DFT results

* entrance-channel complex of the gas-phase InCl3 + AlH(CH3)2 → InHCl2 + Al(CH3)2Cl exchange reaction, singlet: r²SCAN-D4//ωB97X-D3(BJ) (remark: not checked against measurements) enthalpy change from the free reactants at 298 K -108.0 kJ mol⁻¹
* reactant complex (RC) of the protolysis AlH(CH3)2(g) + HCOOH(g) → Al(HCOO)(CH3)2(g) + H2(g), singlet: PBE0-D3(BJ)//ωB97X-D3(BJ) (remark: not checked against measurements) enthalpy change from the free reactants at 298 K -110.1 kJ mol⁻¹